Simulation summary

1. (101) surface of α-cristobalite SiO₂ with 4.9 Q³ silanols per nm², reaction Ga-O-H* + SiH3(NiPr2) → Ga-O-SiH3* + HNiPr2 (next cycle's ligand exchange; following O-H* + GaMe3 → O-GaMe2* + CH4 and then O-GaMe2* + H2O → O-GaMe(OH)* + CH4 and then O-GaMe(OH)* + H2O → O-Ga(OH)2* + CH4; the grafted Ga is bonded to one O and one OH of the surface), cell area 1.63 nm²: r2SCAN+rVV10 (remark: the reference surface relaxed to a lower form; the starting fragment isn't quite the equation's) length of the new Si-O bond in the product 1.63 Å, length of the new H-O bond in the product 0.96 Å